[r2SCAN+rVV10] a-C0.61H0.39 (ρ = 1.654 g/cm³) (remark: a learned potential made the glass; this method failed its lab check; its conductivities tend to be low): κ_AF(100 K) = 0.348 W/m·K, κ_AF(150 K) = 0.530 W/m·K, κ_AF(200 K) = 0.687 W/m·K, κ_AF(250 K) = 0.820 W/m·K, κ_AF(400 K) = 1.10 W/m·K, κ_AF(500 K) = 1.22 W/m·K
[r2SCAN meta-GGA] Ni44Au31P25 amorphous alloy (remark: a learned potential made the glass; the alloy has partly unmixed; this method failed its lab check): thermal conductivity at 100 K = 1.90 W/m·K, thermal conductivity at 150 K = 2.74 W/m·K, thermal conductivity at 200 K = 3.55 W/m·K, thermal conductivity at 250 K = 4.34 W/m·K, thermal conductivity at 400 K = 6.69 W/m·K, thermal conductivity at 500 K = 8.27 W/m·K
[r2SCAN+rVV10] a-TiO2-Bi2O3 (29.9 mol% Bi2O3, balance TiO2) (remark: a learned potential made the glass): 300 K min. thermal conductivity (Cahill-Pohl) = 0.75 W/m·K, high-temperature minimum thermal conductivity (Cahill model) = 0.81 W/m·K, longitudinal acoustic velocity = 4.10 km/s, transverse sound speed c_T = 2.16 km/s
[r2SCAN+rVV10] amorphous Si6Se94 (remark: a learned potential made the glass): mean Born charge of Se = -0.15 e, mean Born charge of Si = 2.41 e
[r2SCAN meta-GGA] a-Se29Ge27Te26In18 (remark: a learned potential made the glass): total dielectric constant (electronic + ionic) = 20.862
[r2SCAN+rVV10] a-Al0.69Y0.31O1.5 (remark: a learned potential made the glass): mean Born charge of Al = 2.71 e, mean Born charge of O = -1.99 e, mean Born charge of Y = 3.62 e
[r2SCAN+rVV10] a-Se66As20Ge14 (remark: a learned potential made the glass; this method failed its lab check; its conductivities tend to be low): diffuson thermal conductivity (Allen-Feldman) at 300 K = 0.140 W/m·K, thermal diffusivity α at 300 K = 0.109 mm²/s
[r2SCAN with HSE06's shift] a-TiO2-PbO-Nb2O5 (20.7 mol% PbO and 8.7 mol% Nb2O5, balance TiO2) (remark: a learned potential made the glass): calculated band gap energy by the Tauc method = 3.742 eV, refractive index (633 nm) = 2.389
[r2SCAN+rVV10] a-B2O3-P2O5-CaO (29.1 mol% CaO and 18.8 mol% P2O5, balance B2O3) (remark: a learned potential made the glass; this method failed its lab check; its conductivities tend to be low): κ_AF(100 K) = 0.356 W/m·K, κ_AF(150 K) = 0.468 W/m·K, κ_AF(200 K) = 0.552 W/m·K, κ_AF(250 K) = 0.617 W/m·K, κ_AF(400 K) = 0.752 W/m·K, κ_AF(500 K) = 0.809 W/m·K
[r2SCAN+rVV10] amorphous In58Si25Mg17 oxide (remark: a learned potential made the glass): ion-clamped dielectric constant = 3.58, static dielectric constant (electronic + ionic) = 11.6
[r2SCAN+rVV10] a-Hf0.58Ge0.3Si0.12O2 (remark: a learned potential made the glass): 300 K min. thermal conductivity (Cahill-Pohl) = 0.86 W/m·K, high-temperature minimum thermal conductivity (Cahill model) = 0.94 W/m·K, longitudinal acoustic velocity = 4.59 km/s, transverse sound speed c_T = 2.44 km/s
[r2SCAN+rVV10] a-In2O3-SnO2-Al2O3 (30.5 mol% SnO2 and 9.3 mol% Al2O3, balance In2O3) (remark: a learned potential made the glass): harmonic heat capacity at 500 K = 0.443 J/(g K), harmonic heat capacity at 600 K = 0.457 J/(g K)
[r2SCAN meta-GGA] a-Y0.4O0.6, Y-site W, average over sites, Fermi level at the valence band maximum, μ_W from bcc W and μ_Y from hcp Y (remark: the same calculation in HSE06 failed its lab check; a learned potential made the glass): defect formation energy E_f in the +3 charge state = -1.01 eV, defect formation energy E_f in the +2 charge state = 1.11 eV, defect formation energy E_f in the +1 charge state = 3.75 eV, defect formation energy E_f in the 0 charge state = 6.64 eV, defect formation energy E_f in the -1 charge state = 10.13 eV
[r2SCAN+rVV10] amorphous Hf58La23Si14Al5 oxide (remark: a learned potential made the glass): density ρ = 7.36 g cm⁻³
[r2SCAN+rVV10] amorphous Y2O3/Al2O3-doped SiO2 (7.4 mol% Y2O3 and 6.2 mol% Al2O3) (remark: a learned potential made the glass): density ρ = 2.738 g cm⁻³, Young's modulus E = 79.783 GPa, avg. CN of cations = 4.270, average bond length d_avg = 1.760 angstrom, formation energy = -3.080 eV atom⁻¹
[r2SCAN+rVV10] amorphous B58N29C8H5 at 2.771 g/cm³ (remark: a learned potential made the glass): harmonic heat capacity at 100 K = 0.114 J/(g K), harmonic heat capacity at 150 K = 0.284 J/(g K), harmonic heat capacity at 200 K = 0.489 J/(g K), harmonic heat capacity at 250 K = 0.698 J/(g K), harmonic heat capacity at 300 K = 0.893 J/(g K), harmonic heat capacity at 400 K = 1.22 J/(g K)